Calculations on the recoil ejection of Al from the surface of clean AlN(10-10) surface (Al atom held by 3 Al-N bonds to the surface, 0.21 Å below the outermost atom, recoil direction 50° from the outward normal with random open azimuth, 0.93 nm² cell, 0 K) with PBEsol on r2SCAN geometries (remark: not checked against measurements) yield an energy required to fully detach neutral Al without re-optimisation of any atomic positions of 11.94 eV. Calculations on the recoil ejection of W from the surface of (2×1) O overlayer of 0.5 ML coverage on W(110), O in threefold hollows (surface-normal outward recoil, W with 10 W-W / 1 W-O bonds to the surface, 1.20 Å below the topmost atom, lateral cell 1.13 nm², 0 K) with r2SCAN (remark: this method missed its lab check on differences between elements' cohesive energies; the free atom's calculated spin isn't the real one's) yield an energy required to fully detach neutral W without re-optimisation of any atomic positions of 9.96 eV. Calculations on the recoil ejection of TiCl from the surface of Cl/TiN(100) at a coverage of 5.6 atoms/nm² on the initially bare surface (TiCl launched as a whole along the outward normal, its Ti having 5 bonds to surface N and lying 2.25 Å below the outermost atom, 0.71 nm² surface cell, T = 0 K) with r2SCAN (remark: not checked against measurements) yield an energy required to fully detach neutral TiCl without re-optimisation of either fragment of 8.04 eV. Calculations on the recoil ejection of O from the surface of fluorinated monoclinic HfO2(-111) with 18.3 × 10¹⁴ F atoms/cm² (O atom 1.84 Å below the topmost atom, with 3 O-Hf bonds to the surface, recoil along the outward surface normal, 1.31 nm² cell, 0 K) with r2SCAN (remark: not checked against measurements) yield an energy required to fully detach neutral O without re-optimisation of any atomic positions of 9.90 eV. With r2SCAN, we obtain for the recoil ejection of Mo from the surface of (2×1) O overlayer of 0.5 ML coverage on Mo(110), O in threefold hollows (surface-normal outward recoil, Mo with 10 Mo-Mo / 2 Mo-O bonds to the surface, 1.12 Å below the topmost atom, lateral cell 1.12 nm², 0 K) (remark: this method missed its lab check on differences between elements' cohesive energies) an energy required to fully detach neutral Mo without re-optimisation of any atomic positions of 9.10 eV. With PBEsol on r2SCAN geometries, we obtain for the recoil ejection of Sn from the surface of clean (110) face of rutile SnO2 (Sn atom 1.59 Å below the topmost atom, with 5 Sn-O bonds to the surface, recoil along the outward surface normal, 1.29 nm² cell, 0 K) (remark: not checked against measurements) an energy required to fully detach neutral Sn without re-optimisation of any atomic positions of 14.51 eV. With r2SCAN, we obtain for the recoil ejection of SO from the surface of 1L MoS2 + 8.6 O nm⁻² (SO launched as a whole along the outward normal, its S having 2 bonds to surface O and lying 3.25 Å below the outermost atom, 1.40 nm² surface cell, T = 0 K) (remark: not checked against measurements) an energy required to fully detach neutral SO without re-optimisation of either fragment of 4.57 eV. With r2SCAN+rVV10 on r2SCAN geometries, we obtain for the recoil ejection of OH from the surface of low-cristobalite SiO2(101) with F at 4.9 per nm² and 0.6 per nm² of added HF (entire OH fragment knocked perpendicularly away from the surface, initially held by 1 O–Si bond with its O atom 0.61 Å lower than the highest atom, lateral cell area 1.63 nm², 0 K) (remark: not checked against measurements) an energy required to fully detach neutral OH without re-optimisation of either fragment of 6.05 eV.